formula, system, theory, remark, stretched Nb-I bond length in the TS geometry (bond breaking) [Å], TS imaginary mode frequency with a frozen slab (absolute value) [cm⁻¹], "q_ads(TS), net Bader charge [e]", ΔE_ZPE‡ for the forward reaction [eV]
NbI₅* → NbI₄* + I* on the Si-terminated NbSi₂(101̄2) surface with 6.5 CH₃/nm² preadsorbed, 1.53 nm² of surface per periodic cell, rev-vdW-DF2, "the barrier may be far too high, as the path may not begin at the reactant's lowest pose; the surface itself rearranges; the layer rearranges into a higher form than its reference, and a lower one may exist; may include a further rebuilding of the surface", 3.41, 30, -0.81, 0.00